Computed values

According to HSE06+D3(BJ), a Se vacancy near the interface of h-BN on monolayer WSe2 (1.6 Å from interface 2 on the monolayer WSe$_{2}$ side, 3-fold W-coordinated site) (remark: one site in one model; one charge is only metastable; includes a wider rearrangement of the stack; not converged with the cell's size; this method missed its lab check; includes rebonding) has a vertical level above valence band of monolayer WSe2 (charge -1 to -2) of 2.15 eV, an E$_{rel}$ (q: -1 → -2, after the vertical transition) of 0.16 eV and a mass-weighted displacement ΔQ between charge states -1 and -2 of 45.1 amu^½ Å. At the HSE06+D3(BJ) level, interstitial H near the interface of amorphous HfO2 on monolayer WSe2 (0.4 Å into the monolayer WSe2 from interface 1, bonded to 1 O at charge +1, bonded to 1 Hf at charge -1) (remark: one site in one model; one charge is only metastable; its depth differs with its charge; this method missed its lab check; includes rebonding) shows a vertical level above valence band of monolayer WSe2 (charge 0 to -1) of 1.27 eV, an E$_{rel}$ (q: 0 → -1, after the vertical transition) of 1.41 eV and a mass-weighted displacement ΔQ between charge states 0 and -1 of 5.9 amu^½ Å.